First-principles data

[a photovoltaic cell's simulation (drift-diffusion, with HSE06's gap and AMSET on r2SCAN's bands)] Ag2MgSnSe4 (I-42m): solar cell efficiency = 12.1 %, solar cell fill factor in sunlight = 67 %, Isc per watt of incident sunlight = 461 mA/W, open-circuit voltage under solar illumination = 0.39 V
[a photovoltaic cell's simulation (drift-diffusion, with G0W0's gap and AMSET on r2SCAN's bands)] orthorhombic CdAlSbSe (No. 29), light: sun, lifetime: 1, gap: G0W0, bands: semilocal: solar cell efficiency = 17.0 %, open-circuit voltage under solar illumination = 1.20 V, Isc per watt of incident sunlight = 170 mA/W, solar cell fill factor in sunlight = 84 %
[a photovoltaic cell's simulation (drift-diffusion, with HSE06's gap and AMSET on r2SCAN's bands)] monoclinic Rb7K2Pt2C4I5 (No. 12), light: sun, lifetime: 1, gap: HSE06, bands: semilocal: solar cell efficiency = 17.2 %, open-circuit voltage under solar illumination = 0.83 V, Isc per watt of incident sunlight = 264 mA/W, solar cell fill factor in sunlight = 79 %
[a photovoltaic cell's simulation (drift-diffusion, with HSE06's gap and AMSET on r2SCAN's bands)] AgMgCdInTe4 (I-4), light: sun, lifetime: 1, gap: HSE06, bands: semilocal: solar cell efficiency = 18.1 %, open-circuit voltage under solar illumination = 0.75 V, Isc per watt of incident sunlight = 310 mA/W, solar cell fill factor in sunlight = 78 %